DFT results

Task: estimate the hybrid DFT (HSE06) result for Cr(Si) in α-quartz SiO2 (charge -2, spin 2, about C2 symmetry, nucleus: O with 2 Si at 1.59 to 1.64 Å, 4.34 Å from the atom with the most spin, mean of 2 alike).
Answer: ¹⁷O isotropic hyperfine coupling constant -0.60 MHz, b(¹⁷O) in A∥ = a + 2b -0.17 MHz, ¹⁷O NQCC -4.80 MHz, electric field gradient asymmetry parameter 0.47, site spin magnetisation (Voronoi-cell integration) 0.002 electrons and p-projected spin magnetization within the atom's PAW sphere 0.001 electrons

Task: estimate the DD-PBE0 on HSE06 geometries result for Cr(Hf) in m-HfO2 (charge 0, spin 1, about C1 symmetry, nucleus: O with 1 Cr at 1.89 Å and 2 Hf at 2.06 Å, 1.89 Å from the atom with the most spin).
Answer: ¹⁷O isotropic hyperfine coupling constant 1.14 MHz, b(¹⁷O) in A∥ = a + 2b 3.91 MHz, ¹⁷O NQCC -3.51 MHz and site spin magnetisation (Voronoi-cell integration) 0.019 electrons

Q: What does hybrid DFT (HSE06) give for the Cl(O)-H(i) complex in α-Al2O3 (charge +1, spin 1/2, about C1 symmetry, nucleus: O with 4 Al at 1.78 to 1.97 Å, 2.09 Å from the atom with the most spin) (remark: this charge is never the stable one)?
A: The ¹⁷O isotropic hyperfine coupling constant is -31.4 MHz, the b(¹⁷O) in A∥ = a + 2b is -9.37 MHz, the ¹⁷O NQCC is 2.02 MHz, the electric field gradient asymmetry parameter is 0.58, the site spin magnetisation (Voronoi-cell integration) is 0.050 electrons and the l = 0 projected spin population in the atom's PAW sphere is 0.004 electrons.